DFT results

YGe2NbO6 (Amm2), (010) surface, 9.3 Å film | HISS | calculated band gap: 4.27 eV
Ag2CuSnSe4 (I-42m), (100) surface, 14.2 Å film | BEEF-vdW | calculated band gap: 0.00 eV
BiNiHo (F-43m) | hybrid DFT (HSE06) | calculated band gap: 0.00 eV
In2CuNi2(10-10) surface (P-3m1), 3.6 Å thin film | hybrid DFT (HSE06) | calculated band gap: 0.00 eV
SnTa5 (Cmmm) | DFT (r2SCAN) | calculated band gap: 0.00 eV
ordered Cd0.8Zn0.2S0.8Te0.2(11-20) surface (R3m), 6.2 Å thin film | HISS+SOC | calculated band gap: 2.70 eV
HgZnS2 (Pna21), (010) surface, 11.9 Å film | HISS | calculated band gap: 2.75 eV
Sn2ZnHf6(10-10) surface (P-62m), 19.8 Å thin film | HISS | calculated band gap: 0.00 eV
ordered CsZn0.5Cd0.5As (P-4m2) | M06-2X | calculated band gap: 2.93 eV
AlBP2(100) surface (Pmn21), 15.5 Å thin film | r2SCAN+D3(BJ) | calculated band gap: 1.47 eV
GeHfBr6 (C2/m) | r2SCAN+rVV10 | calculated band gap: 2.56 eV
Al3Fe2(001) surface (I4/mmm), 14.2 Å thin film | PBEsol+DMFT | calculated band gap: 0.00 eV